Calculated properties

With r²SCAN, we obtain for Ca2OS (Pmmn, orthorhombic) a lattice thermal conductivity along a at 300 K by the Boltzmann equation in r2SCAN of 6.40 W/(m K), a lattice thermal conductivity along b at 300 K by the Boltzmann equation in r2SCAN of 8.62 W/(m K), a lattice thermal conductivity along c at 300 K by the Boltzmann equation in r2SCAN of 5.29 W/(m K), a free path beyond which half of the heat is carried at 300 K by the Boltzmann equation in r2SCAN of 12.9 nm, a mean lattice thermal conductivity with one isotope of each element at 300 K by the Boltzmann equation in r2SCAN of 6.89 W/(m K) and a share of the heat-carrying phonons' scattering that is by four-phonon collisions at 300 K by the Boltzmann equation in r2SCAN of 13.4 %. With r²SCAN, we obtain for BaInAlTe4 (P4/nbm, tetragonal) a lattice thermal conductivity along a at 300 K by the Boltzmann equation in r2SCAN of 1.28 W/(m K), a lattice thermal conductivity along b at 300 K by the Boltzmann equation in r2SCAN of 1.28 W/(m K), a lattice thermal conductivity along c at 300 K by the Boltzmann equation in r2SCAN of 2.17 W/(m K), a free path beyond which half of the heat is carried at 300 K by the Boltzmann equation in r2SCAN of 27.4 nm, a mean lattice thermal conductivity with one isotope of each element at 300 K by the Boltzmann equation in r2SCAN of 1.59 W/(m K) and a share of the heat-carrying phonons' scattering that is by four-phonon collisions at 300 K by the Boltzmann equation in r2SCAN of 8.8 %. Calculations on orthorhombic magnesium germanium nitride (Pna21, orthorhombic) with r²SCAN yield a lattice thermal conductivity along a at 300 K by the Boltzmann equation in r2SCAN of 62.63 W/(m K), a lattice thermal conductivity along b at 300 K by the Boltzmann equation in r2SCAN of 66.15 W/(m K), a lattice thermal conductivity along c at 300 K by the Boltzmann equation in r2SCAN of 67.66 W/(m K), a free path beyond which half of the heat is carried at 300 K by the Boltzmann equation in r2SCAN of 281.6 nm, a mean lattice thermal conductivity with one isotope of each element at 300 K by the Boltzmann equation in r2SCAN of 72.29 W/(m K) and a share of the heat-carrying phonons' scattering that is by four-phonon collisions at 300 K by the Boltzmann equation in r2SCAN of 1.9 %. With r2SCAN+D4, we obtain for ZrS3 (P21/m) a lattice thermal conductivity along a at 300 K by the Boltzmann equation in r2SCAN of 11.38 W/(m K), a lattice thermal conductivity along b at 300 K by the Boltzmann equation in r2SCAN of 23.38 W/(m K), a lattice thermal conductivity along c at 300 K by the Boltzmann equation in r2SCAN of 1.59 W/(m K), a share of the heat-carrying phonons' scattering that is by four-phonon collisions at 300 K by the Boltzmann equation in r2SCAN of 9.6 %, a free path beyond which half of the heat is carried at 300 K by the Boltzmann equation in r2SCAN of 67.6 nm and a mean lattice thermal conductivity with one isotope of each element at 300 K by the Boltzmann equation in r2SCAN of 12.26 W/(m K). With r²SCAN, we obtain for rubidium ditungstate (P21/c, monoclinic) a lattice thermal conductivity along a at 300 K by the Boltzmann equation in r2SCAN of 3.81 W/(m K), a lattice thermal conductivity along b at 300 K by the Boltzmann equation in r2SCAN of 0.67 W/(m K), a lattice thermal conductivity along c at 300 K by the Boltzmann equation in r2SCAN of 2.43 W/(m K), a free path beyond which half of the heat is carried at 300 K by the Boltzmann equation in r2SCAN of 4.1 nm, a mean lattice thermal conductivity with one isotope of each element at 300 K by the Boltzmann equation in r2SCAN of 2.31 W/(m K) and a share of the heat-carrying phonons' scattering that is by four-phonon collisions at 300 K by the Boltzmann equation in r2SCAN of 12.1 %. With r2SCAN+rVV10, we obtain for delafossite copper gallium oxide a lattice thermal conductivity along a at 300 K by the Boltzmann equation in r2SCAN of 25.84 W/(m K), a lattice thermal conductivity along b at 300 K by the Boltzmann equation in r2SCAN of 25.84 W/(m K), a lattice thermal conductivity along c at 300 K by the Boltzmann equation in r2SCAN of 47.10 W/(m K), a free path beyond which half of the heat is carried at 300 K by the Boltzmann equation in r2SCAN of 130.6 nm, a mean lattice thermal conductivity with one isotope of each element at 300 K by the Boltzmann equation in r2SCAN of 33.58 W/(m K) and a share of the heat-carrying phonons' scattering that is by four-phonon collisions at 300 K by the Boltzmann equation in r2SCAN of 13.3 %. Calculations on chalcopyrite silver aluminium telluride with r²SCAN yield a lattice thermal conductivity along a at 300 K by the Boltzmann equation in r2SCAN of 1.67 W/(m K), a lattice thermal conductivity along b at 300 K by the Boltzmann equation in r2SCAN of 1.67 W/(m K), a lattice thermal conductivity along c at 300 K by the Boltzmann equation in r2SCAN of 1.59 W/(m K), a free path beyond which half of the heat is carried at 300 K by the Boltzmann equation in r2SCAN of 68.8 nm, a mean lattice thermal conductivity with one isotope of each element at 300 K by the Boltzmann equation in r2SCAN of 1.65 W/(m K) and a share of the heat-carrying phonons' scattering that is by four-phonon collisions at 300 K by the Boltzmann equation in r2SCAN of 23.5 %. Calculations on Cu2HgGeSeS3 (Cm, monoclinic) with r²SCAN yield a lattice thermal conductivity along a at 300 K by the Boltzmann equation in r2SCAN of 1.87 W/(m K), a lattice thermal conductivity along b at 300 K by the Boltzmann equation in r2SCAN of 1.71 W/(m K), a lattice thermal conductivity along c at 300 K by the Boltzmann equation in r2SCAN of 1.32 W/(m K), a free path beyond which half of the heat is carried at 300 K by the Boltzmann equation in r2SCAN of 58.9 nm, a mean lattice thermal conductivity with one isotope of each element at 300 K by the Boltzmann equation in r2SCAN of 1.55 W/(m K) and a share of the heat-carrying phonons' scattering that is by four-phonon collisions at 300 K by the Boltzmann equation in r2SCAN of 21.7 %.